Q: What does r2SCAN give for KGa [Pnma]?
A: The electric field gradient (EFG) V$_{zz}$ at potassium nuclei is -1.90 ×10²¹ V/m², the asymmetry parameter of the electric field gradient at K is 0.49, the size of the K NMR quadrupolar coupling C$_Q$ is 2.77 MHz, the K NQR frequency ν$_{NQR}$ (highest line) is 1.44 MHz, the electric field gradient (EFG) V$_{zz}$ at gallium nuclei is -11.4 ×10²¹ V/m² and the asymmetry parameter of the electric field gradient at Ga is 0.13.

Q: What does r2SCAN give for TaCrAlC [P6$_3$mc]?
A: The Ta 5d orbital occupancy per atom is 4.0, the mean energy of the filled tantalum 5d states measured from the Fermi level is -3.29 eV, the Cr 3d orbital occupancy per atom is 5.0, the mean energy of the filled chromium 3d states measured from the Fermi level is -2.52 eV, the Al 3p orbital occupancy per atom is 2.2 and the mean energy of the filled aluminum 3p states measured from the Fermi level is -3.34 eV.